Crystal, Symmetry, Case, Method, Remark, Result
NbAl3, #139, "O hopping between interstitial positions, at the highest saddle for diffusion in three dimensions, O next to 3 Al and 2 Nb", r2SCAN, -, lower vibrational energy ħω of O perpendicular to the migration path (host atoms fixed) 74 meV; higher O vibrational frequency ħω normal to the jump path in a rigid host lattice 74 meV
bond scission of adsorbed CH3CH2CH2 that gives CH3CHCH2* and H* on cobalt (0001), -, -, harmonic transition-state theory on r²SCAN+rVV10//rev-vdW-DF2, the same calculation in rev-vdW-DF2 missed its lab check on barriers, "base-10 logarithm of the forward reaction rate constant in s⁻¹ at 200 °C 12.3; base-10 logarithm of the forward reaction rate constant in s⁻¹ at 300 °C 12.4; base-10 logarithm of the forward reaction rate constant in s⁻¹ at 400 °C 12.5; log10 kb (s⁻¹ per site, unit coverages) at 300 °C 8.4"
the reaction SiCl3N(CH3)2* → N(CH3)2* + SiCl3* on Ru/Si-terminated CsCl-type RuSi(110), -, -, rev-vdW-DF2, not checked against measurements, ΔE of reaction with adsorbates at infinite separation -0.57 eV
gaseous CuCl(NCMe), -, name: (acetonitrile)chlorocopper, ωB97M-V//ωB97X-D3(BJ), -, change in cation energy upon geometry optimization from the neutral structure -0.05 eV
"TiN (100), bare", -, "reaction [C2H5O]* + Ru(EtCp)(dmpd) → dmpd* + [C2H5O]Ru(EtCp) (Ru(EtCp)(dmpd) = (2,4-dimethylpentadienyl)(ethylcyclopentadienyl)ruthenium) at a full inhibitor layer of ethanol (bound by EtOH → C2H5O* + ½ H2; 6.7 per nm²), 1.78 nm² cell", r²SCAN+rVV10, "not checked against measurements; from a constrained structure, not a true saddle; its electronic state is in doubt", ΔE‡ relative to the separated reactants 5.77 eV; activation energy from the adsorbed state 6.32 eV
a-In–Ga–Zn–O with cation ratio In:Ga:Zn = 1:3:2, -, "O atom (bonded to 1 Ga and 3 Zn; 3.46 Å from the defect) at interstitial H (charge -1; as a hydroxyl; nearest metals Zn at 2.3 Å, Ga at 2.4 Å, Ga at 2.4 Å, In at 2.8 Å and In at 3.2 Å)", HSE06 on r²SCAN geometries, "such values missed their lab check; a learned potential made the glass; metals trap two of the electrons, and in HSE06 such forms are almost never as stable as charge +1; includes a lasting rearrangement of the glass", electric quadrupole coupling constant C_Q of the O-17 nucleus -2.77 MHz
gas-phase dissociation Nb(SiH3)Cl4⁺ (rearranged) → NbCl4⁺ + SiH3, -, -, ωB97M-V//ωB97X-D3(BJ), not checked against measurements, dissociation energy at 0 K 1.91 eV
BuNH2 adsorbed on bare Ru(0001), -, "coverage 0.99 per nm², intact", vdW-DF2, the same calculation in r2SCAN+rVV10 missed its lab check, "electronic adsorption energy ΔE_ads, exothermic negative -1.21 eV"
NiAl (CsCl structure) Σ3 (112)[1-10] STGB containing P substituted for Al, -, 4.98 solute atoms per nm², PBEsol + Landauer transport, the same calculation in r2SCAN missed its lab check on pure metals' clean boundaries; may not be converged, solute-induced increase in specific grain boundary resistance 0.282 fΩ m²; ASR (area-specific resistance) 0.563 fΩ m²; average electron reflection coefficient 37.2 %; Landauer conductance divided by cross-sectional area 0.6608 ×10¹⁵ S/m²
aqueous reaction with reactants HF and GeCl(OH)2(OGeH3) and products GeH3(OH) and GeFCl(OH)2, -, "undissociated molecules at 1 mol/L in pure water, no explicit solvent", ωB97M-V/SMD//B3LYP-D4, checked against only a few measurements; the continuum hydrates HF too weakly, ΔG at 25 °C -18.7 kJ mol⁻¹; change in electronic energy on reaction -10.3 kJ mol⁻¹
3C-SiC, #216, "Ca-on-C substitution, charge +3, 1 unpaired electron, Ca relaxed off the site, no free-carrier scattering, 1e20 defects/cm³", r²SCAN + T-matrix and Boltzmann transport, this method missed its lab check on dopants that give free carriers; the defect's scattering is probably a little low; leaves out scattering by the defect's spin or reorientation; may not be converged in the phonon mesh, "κL (300 K, defect IFC perturbation only) 193 W/m·K"
aqueous C3H12N2²⁺, -, "singlet, protonated at amine N ×2; ligand, in any protonation state: 1,3-diaminopropane", ωB97M-V/SMD//B3LYP-D4 with 12 explicit outer waters, a structure keeps a stray imaginary mode, average total IAO charge on the outer-sphere water molecules 0.32 e